Task: estimate the harmonic transition-state theory on r2SCAN+rVV10//rev-vdW-DF2 result for the dissociation of adsorbed MoO2Br2 into adsorbed MoOBr2 and O on Si-precovered Mo(321) (5.4 Si atoms per nm²) (1.11 nm² surface supercell) (remark: the same calculation in rev-vdW-DF2 missed its lab check on clean surfaces' barriers; it may split as it lands; may be too fast, as any rise to the separated fragments isn't counted).
Answer: 200 °C forward rate constant, log10(k/s⁻¹) 8.3, 300 °C forward rate constant, log10(k/s⁻¹) 9.1 and 400 °C forward rate constant, log10(k/s⁻¹) 9.6

Task: estimate the harmonic transition-state theory on RPBE//rev-vdW-DF2 result for the step in which adsorbed CHC(O)CCHO and adsorbed O react to give adsorbed CC(O)CCHO and adsorbed OH on Ir(100) (remark: a lower minimum lies just before the saddle).
Answer: lg(k_f/s⁻¹) at 200 °C, site-normalised, unit coverages 5.8, lg(k_f/s⁻¹) at 300 °C, site-normalised, unit coverages 7.1 and lg(k_f/s⁻¹) at 400 °C, site-normalised, unit coverages 8.0

Q: What does harmonic transition-state theory on optB88-vdW//rev-vdW-DF2 give for the reaction Rh(MeCp)(chd)* + O* → Rh(cyclo[CH2CHCHCHCHCH])(MeCp)* + OH* on Rh(111) precovered with 7.6 O per nm² (1.57 nm² cell, chd: 1,3-cyclohexadiene) (remark: the same calculation in rev-vdW-DF2 missed its lab check on clean surfaces' barriers; includes a transfer of charge that depends on the cell, and is probably overstated; the layer has a lower arrangement that the search missed; the layer rearranges into a higher form than its reference, and a lower one may exist; the search may have missed a lower arrangement of the layer; may be too fast, as any rise to the separated fragments isn't counted)?
A: The lg(k_f/s⁻¹) at 200 °C, site-normalised, unit coverages is 7.0, the lg(k_f/s⁻¹) at 300 °C, site-normalised, unit coverages is 8.0 and the lg(k_f/s⁻¹) at 400 °C, site-normalised, unit coverages is 8.7.

Q: What does harmonic transition-state theory on optB88-vdW//rev-vdW-DF2 give for the reaction Ru(Me-amd)2(CO)2* → Ru(CH3NC(CH3)NCH2)(Me-amd)(CO)2* + H* on Ru(0001) precovered with 5.0 CH3 per nm² (1.59 nm² cell, Me-amd: N,N'-dimethylacetamidinate) (remark: the same calculation in rev-vdW-DF2 missed its lab check on clean surfaces' barriers; may be too fast, as any rise to the separated fragments isn't counted)?
A: The 200 °C forward rate constant, log10(k/s⁻¹) is 7.8, the 300 °C forward rate constant, log10(k/s⁻¹) is 8.8 and the 400 °C forward rate constant, log10(k/s⁻¹) is 9.6.